Computed values

formula; case; theory; remark; result
cubic SrS(100) on top of tetragonal AlInP2(100) [zincblende (110)]; -; r2SCAN+rVV10 with HSE06 band edges; -; "band offset VBM(SrS) − VBM(AlInP2) -1.03 eV; band offset CBM(SrS) − CBM(AlInP2) 0.20 eV"
amorphous SiO2/largely crystalline HfO2 with an oxide layer of 75% Zr and 25% Pr; -; DFT-r2SCAN; a learned potential made the glass; "shift in threshold voltage -0.261 V; change in thickness on adding the layer 2.646 angstrom; excess energy per cation over the crystalline oxide 0.131 eV"
hexagonal InGaO3(11-20) on top of cubic CdS(110); -; r2SCAN+rVV10 with HSE06 band edges; -; "band offset VBM(InGaO3) − VBM(CdS) -1.31 eV; band offset CBM(InGaO3) − CBM(CdS) -0.12 eV"
BaZr0.5Ti0.5O3/Ba0.5Pb0.5HfO3 interface, coherently strained to (001)-oriented PrScO3; -; a dielectric-dependent hybrid with spin–orbit coupling; this method failed a lab check: barrier for electrons; band offset CBM(Ba0.5Pb0.5HfO3) − CBM(BaZr0.5Ti0.5O3) 0.436 eV
bilayer TiVS4; -; r2SCAN+rVV10; this method failed a lab check: work of separation; work of adhesion (Wad) 0.346 J/m^2
TiOs contact on Ga2AsSb(001); -; r2SCAN with HSE06 band edges; this method failed its lab check; "electron barrier height 0.29 eV; hole barrier height 0.12 eV"
Ga substituting for Ge or Si at the Ti5Si3(0001)/Si0.5Ge0.5(111) interface; 1.88 x 10^14 cm^-2; DFT-r2SCAN; "another sort of site lies lower; the contact is strongly strained; an idealized interface; this method failed its lab check"; "energy at the Ge site in bulk Si0.5Ge0.5 relative to the main interface site 0.82 eV; energy at the Si site in bulk Si0.5Ge0.5 relative to the main interface site 0.77 eV; energy at the Si site in the sixth atomic layer of Si0.5Ge0.5 relative to the main interface site 0.69 eV; energy on the Ge site in the third Si0.5Ge0.5 atomic layer relative to the main interface site 0.33 eV; energy at the Si site in the second atomic layer of Si0.5Ge0.5 relative to the main interface site 0.00 eV; energy at the Ge site in the second atomic layer of Si0.5Ge0.5 relative to the main interface site 0.13 eV"
zircon-type ZrSiO4(110) covered by anosovite-type Ta3N5(110); -; r2SCAN+rVV10; -; "ideal work of separation (W_sep) 1.13 J/m^2; closest atomic contact across the interface 2.08 angstrom; dipole-induced potential shift at the interface -0.13 eV"
trigonal Mg3Sb2(0001) covered by tetragonal CoPt(101); -; r2SCAN+rVV10; this method failed a lab check: work of separation; ideal work of separation (W_sep) 1.87 J/m^2
Pm-3m NbRh3(110) on R-3c LaAlO3(10-14); -; r2SCAN+rVV10; -; "closest atomic contact across the interface 1.96 angstrom; dipole-induced potential shift at the interface 0.41 eV"
BaO(001)/Ru(0001) interface; -; r2SCAN+rVV10; this method failed a lab check: a work of adhesion's change between two substrates; "separation work 0.95 J/m^2; work of adhesion (capped at twice the metal surface energy) 0.95 J/m^2; Young–Dupré contact angle 135 °"
trigonal HfS2(0001) covered by TiO2(101) [I4_1/amd]; -; r2SCAN+rVV10; -; "ideal work of separation (W_sep) 0.27 J/m^2; closest atomic contact across the interface 2.83 angstrom; dipole-induced potential shift at the interface 0.05 eV"
AuAl2 contact on Ga2AsSb(110); -; r2SCAN with HSE06 band edges; "this method failed a lab check: a barrier's change between two contacts on one III–V crystal; this method failed a lab check: a barrier's change between two nitrides or other such compounds on Si or Ge"; "electron barrier height 0.05 eV; hole barrier height 0.36 eV"
rhombohedral ZnGeO3(0001) covered by tetragonal HfSiS(001); -; r2SCAN+rVV10; this method failed a lab check: work of separation; ideal work of separation (W_sep) 0.51 J/m^2
trigonal PtS2(0001) covered by trigonal PtSe2(0001); -; r2SCAN+rVV10; -; "closest atomic contact across the interface 3.45 angstrom; dipole-induced potential shift at the interface -0.28 eV"
TiO2(112) [I4_1/amd] covered by tetragonal CoPt(001); -; r2SCAN+rVV10; -; "closest atomic contact across the interface 1.91 angstrom; dipole-induced potential shift at the interface -1.12 eV"
WC-terminated W2C(110)/Pb(111) interface; -; r2SCAN+rVV10; -; "separation work 1.73 J/m^2; work of adhesion (capped at twice the metal surface energy) 0.93 J/m^2; Young–Dupré contact angle 0 °; equilibrium interface separation deq 2.08 angstrom"
a-ZrO2 covered by crystalline Ta3Ir, interfacial oxygen 7 nm⁻²; -; r2SCAN with HSE06 band edges; "a learned potential made the glass; doubtful"; hole barrier height 3.691 eV
LiTaO3(10−10)/Pd(001) interface; -; r2SCAN+rVV10; -; equilibrium interface separation deq 1.41 angstrom
Fm-3m Mg2Ge(110) on R-3m KPrO2(10-14); -; r2SCAN+rVV10; -; "ideal work of separation (W_sep) 0.85 J/m^2; closest atomic contact across the interface 1.96 angstrom; dipole-induced potential shift at the interface 2.64 eV"
1L-MoSeTe/1L-WSSe; -; HSE06 with r2SCAN's spin-orbit shift; -; "calculated band gap Eg of WSSe 1.904 eV; calculated band gap Eg of MoSeTe 1.592 eV"
rhombohedral NaRhO2(0001) covered by t-ZrO2(101); -; r2SCAN+rVV10; -; "ideal work of separation (W_sep) 0.52 J/m^2; closest atomic contact across the interface 2.28 angstrom; dipole-induced potential shift at the interface 1.05 eV"
O as an interstitial at the interface of Si0.75Ge0.25 on Si(001); 1.69×10¹⁴ per cm²; DFT-HSE06; "the alloy is an ordered stand-in; a nearly equal site gives another shift"; "energy of an interstitial in bulk Si relative to the main interface site 0.05 eV; interstitial site energy at the interface, referenced to the main interface site 0.00 eV; relative energy of an interstitial in the bulk of Si0.75Ge0.25 (main interface site as zero) -0.02 eV"
orthorhombic AlInN2(100) [wurtzite (11-20)] covered by zircon TbVO4(110); -; r2SCAN+rVV10; -; "ideal work of separation (W_sep) 1.59 J/m^2; closest atomic contact across the interface 1.79 angstrom; dipole-induced potential shift at the interface -0.60 eV"